Within r2SCAN with HSE06's shift, melt-quenched amorphous La0.47Ti0.29Al0.14Si0.1O1.695 (remark: a learned potential made the glass) is found to have a calculated Tauc gap of 4.72 eV and a refractive index at 633 nm of 2.027.
Within r2SCAN with HSE06's shift, melt-quenched amorphous B0.55Si0.45O1.725 (remark: a learned potential made the glass) is found to have a calculated Tauc gap of 8.21 eV and a refractive index at 633 nm of 1.464.
melt-quenched amorphous Si0.73Al0.22Zn0.05O1.84 was studied in r2SCAN with HSE06's shift (remark: a learned potential made the glass), where its calculated Tauc gap equals 6.21 eV and its refractive index at 633 nm equals 1.499.
Within r2SCAN with HSE06's shift, amorphous La54Y24Al22 oxynitride with 48% N (remark: a learned potential made the glass) is found to have a calculated Tauc gap of 2.89 eV and a refractive index at 633 nm of 2.346.
Within r2SCAN with HSE06's shift, melt-quenched amorphous Al0.52Mg0.25P0.23O1.605 (remark: a learned potential made the glass) is found to have a calculated Tauc gap of 5.85 eV and a refractive index at 633 nm of 1.612.
amorphous Al68Hf32 oxynitride with 23% N was studied in r2SCAN with HSE06's shift (remark: a learned potential made the glass), where its calculated Tauc gap equals 4.37 eV and its refractive index at 633 nm equals 1.966.
melt-quenched amorphous Ge0.17Te0.09Se0.74 was studied in r2SCAN with HSE06's shift (remark: a learned potential made the glass; this method failed a lab check: Tauc gap, between like materials), where its calculated Tauc gap equals 1.43 eV.
amorphous Y47Si39Zr14 oxide was studied in r2SCAN with HSE06's shift (remark: a learned potential made the glass), where its calculated Tauc gap equals 5.78 eV and its refractive index at 633 nm equals 1.833.
Within r2SCAN with HSE06's shift, amorphous Si81B19 oxynitride with 6% N (remark: a learned potential made the glass) is found to have a calculated Tauc gap of 6.45 eV and a refractive index at 633 nm of 1.500.
Within r2SCAN with HSE06's shift, amorphous Ge28Ti22Te50 oxide (remark: a learned potential made the glass) is found to have a calculated Tauc gap of 3.71 eV and a refractive index at 633 nm of 2.077.
Within r2SCAN with HSE06's shift, melt-quenched amorphous AlSiZrYOxNy (Al:Si:Zr:Y = 35:28:19:18, O:N = 90:10) (remark: a learned potential made the glass) is found to have a calculated Tauc gap of 4.80 eV and a refractive index at 633 nm of 1.851.
Within r2SCAN with HSE06's shift, melt-quenched amorphous Al0.59Zr0.26Hf0.1Y0.05O1.68 (remark: a learned potential made the glass) is found to have a calculated Tauc gap of 5.47 eV and a refractive index at 633 nm of 1.884.